Simulation summary

When Ti$_{2}$Si$_{2}$MoC$_{5}$ in R3m is calculated with r²SCAN+D3(BJ)-ATM, the electronic density of states near the Fermi level (within about 0.4 eV) is 0.320 states/eV per atom.
When PdSn$_{4}$(100) in P4/nbm (12.9 Å film) is calculated with rev-vdW-DF2 (remark: doubtful: it includes the strain energy of another functional's geometry), the surface energy is 0.79 J/m2.
When ZrW2MoS8 in Pmm2 is calculated with GAM (remark: doubtful: it includes the strain energy of another functional's geometry), the formation energy from the elements is -0.45 eV atom⁻¹.
When a neutral Pd-on-Pt antisite defect in Sc$_{2}$PtPd in P4/mmm (32-atom cell) is calculated with r²SCAN+SOC, the electronic density of states near the Fermi level (within about 0.4 eV) is 0.598 states/eV per atom.
We ran HSE06 hybrid DFT on Ti$_{2}$CoPd in Cmmm and found that its electronic density of states near the Fermi level (within about 0.4 eV) is 0.778 states/eV per atom.
When a neutral P-on-Al antisite (site 2 of 2) in InGa2Al3P6 in P-4m2 (24-atom cell) is calculated with EV93, the theoretical widest band gap in the vicinity of the Fermi level is 0.642 eV and the theoretical electronic gap between occupied and empty levels is 0.000 eV.
When YScTe$_{3}$ in P2$_{1}$/m is calculated with PET-OMAD-S (machine-learned potential), the min. optical phonon freq. at Γ (imag. as negative) is 32.67 cm-1.
We ran HSEsol on Ca$_{3}$Sn(10$\bar{1}$1) in P6$_{3}$/m (12.4 Å film) and found that its WF is 3.27 eV.
When the (001) surface of Ca2W2N5 in C2/m (11.4 Å film) is calculated with HSE06 hybrid DFT (remark: doubtful: it includes the strain energy of another functional's geometry), the surface energy is 0.75 J/m2.
When a neutral In vacancy in Na$_{3}$AuIn$_{2}$ in Fd$\bar{3}$m (24-atom cell, from the pure elements) is calculated with optB88-vdW (remark: doubtful: it includes the strain energy of another functional's geometry), the formation energy E$_{f}$ is 0.98 eV.
When Zr$_{5}$Ag(101) in P4/mmm (6.1 Å film) is calculated with HSE06 hybrid DFT, the electronic density of states near the Fermi level (within about 0.2 eV) is 1.048 states/eV per atom.
When Co substituting for Ni (9-fold site) in Hf$_{2}$TiPt$_{2}$Ni$_{2}$As$_{4}$ in Pm (1 in 6) is calculated with r2SCAN meta-GGA, the ΔE$_{sub}$ is 0.31 eV.